Computed values

Crystal	Case	Functional	Remark	Result
dissociation of adsorbed H2 into 2 adsorbed H on Mo(321) precovered with 1.8 ethylbenzene per nm²	1.67 nm² cell, PhEt: ethylbenzene	rev-vdW-DF2	not checked against measurements; it may split as it lands	ΔE of reaction with adsorbates at infinite separation -1.17 eV
reaction iPr-dad* → CH3CH(CH3)NCHCH* + CH3CH(CH3)N* on Al-terminated NiAl(100)	iPr-dad: 1,4-diisopropyl-1,4-diazabutadiene	RPBE//rev-vdW-DF2	not checked against measurements	ΔE of reaction with adsorbates at infinite separation -1.13 eV
reaction Cu(P(CH3)3)(acac)* → Cu(acac)* + P(CH3)3* on Al/Cu-terminated η2-CuAl(001) (axes b < c < a)	acac: acetylacetonate	RPBE//rev-vdW-DF2	this method puts whole depositions too far uphill	ΔE of reaction with adsorbates at infinite separation -0.18 eV
a-Si3N4 surface at coverages of 4.3 nm⁻² for NH2 and 4.3 nm⁻² for NH	etch step (*N)2(*NH)SiF + H2O(g) → (*N)2SiF(OH)···*NH2 (H2O adding across the Si-N back bond (to *NH)), Si with F at 1.61 Å and N at 1.70, 1.78 and 1.82 Å in the initial state, 1.16 nm² per cell	r2SCAN+rVV10	not checked against measurements; its edge-sharing tetrahedra may be unusually reactive; one patch of a glass that a learned potential made; one site of one small amorphous model; other bonds change too; the surface is metastable, as it has a lower form	product energy relative to the separated reactants -2.52 eV
decomposition of adsorbed Ir(Me-amd)(CO)2 into Ir(CH3NC(CH3)NCH2)(CO)2* plus H* on iridium ((111) facet) preloaded with 6.2 CN per square nanometre	1.61 nm² cell, Me-amd: N,N'-dimethylacetamidinate	optB88-vdW//rev-vdW-DF2	this method puts whole depositions too far uphill; the layer rearranges into a higher form than its reference, and a lower one may exist; the search may have missed a lower arrangement of the layer	ΔE of reaction with adsorbates at infinite separation 1.03 eV
decomposition of CHC* into C2* and H* over the Mo/Si-terminated (110) facet of MoSi2 in its tetragonal phase	-	rev-vdW-DF2	not checked against measurements	ΔE of reaction with adsorbates at infinite separation 0.21 eV
otherwise passivated Si(001)-(2×1):H surface	reaction F* + H* → HF(g) (recombinative desorption) at facing atoms of two dimer rows (Si-F and Ge-H), lateral cell size 2.36 nm²	rev-vdW-DF2//r2SCAN+rVV10	not checked against measurements; a state with two lone dangling bonds may have a lower, spin-polarized form	reaction energy to the separated products 2.96 eV; reaction energy to the adsorbed products, before desorption 2.55 eV; energy of desorption of the volatile reaction product 0.41 eV
reaction cyclo[CCCHCHCH]* → CCHCHCHC* on Al/Cu-terminated θ-CuAl2(101)	-	rev-vdW-DF2	not checked against measurements	ΔE of reaction with adsorbates at infinite separation 0.78 eV
dissociation step AlH(N(CH3)3)(ad) → AlH(ad) + N(CH3)3(ad) on the Al-terminated Ni2Al3(10-11) slab	-	rev-vdW-DF2	this method puts whole depositions too far uphill	ΔE of reaction with adsorbates at infinite separation -0.15 eV
reaction SiH3Cl* → SiH2Cl* + H* on Si-terminated MnP-type RhSi(011) (axes b < a < c) precovered with 8.8 Cl per nm²	lateral cell area: 1.58 nm²	r2SCAN+rVV10//rev-vdW-DF2	not checked against measurements; the layer rearranges into a higher form than its reference, and a lower one may exist; an adsorbed state may be short-lived	ΔE of reaction with adsorbates at infinite separation -0.96 eV
Cl-terminated Si(100)-(2×1) (one Cl per dimer atom)	etch step (*Si)2(*SiCl)SnCl → the surface without it + SnCl2(g) (SnCl2 leaving, with its neighbour's Cl; Sn in place of the reacting Si atom), 1.18 nm² slab model	HSE06-D3(BJ)//r2SCAN+rVV10	not checked against measurements; for the first to leave a perfect terrace	reaction energy to the adsorbed products, before desorption 4.02 eV
dissociation of adsorbed Me-amd into CH3NC(CH3)NCH2* and H* on Co/Si-terminated CoSi2(110)	Me-amd: N,N'-dimethylacetamidinate	rev-vdW-DF2	not checked against measurements	ΔE of reaction with adsorbates at infinite separation -0.16 eV
MoOCl4* + SiI3* → MoOCl3* + SiClI3* on Mo5Si3(110) (Si termination)	-	r2SCAN+rVV10//rev-vdW-DF2	this method puts whole depositions too far uphill; a bond is so stretched that an adsorbate may be little more than its pieces	ΔE of reaction with adsorbates at infinite separation -0.99 eV
dissociation of adsorbed RuHCl3 into adsorbed RuCl3 and H on the Al/Ru-terminated RuAl(110) surface	-	RPBE//rev-vdW-DF2	this method puts whole depositions too far uphill	ΔE of reaction with adsorbates at infinite separation 0.25 eV
CH3OH* → CH3* + OH* on Ru(0001) precovered with 11.8 F atoms/nm²	lateral cell area: 1.02 nm²	r2SCAN+rVV10//rev-vdW-DF2	not checked against measurements	ΔE of reaction with adsorbates at infinite separation 0.97 eV
ZnF2(110) plus one ZnF2 unit	ligand transfer F* + TiCl4 → Cl* + TiFCl3, which hands Cl to the added Zn atom (originally bonded to 5 F), A = 1.65 nm² per surface cell	RPBE//r2SCAN+rVV10	not checked against measurements; the product has a lower form	energy change from the most tightly bound state found to the separated products -0.29 eV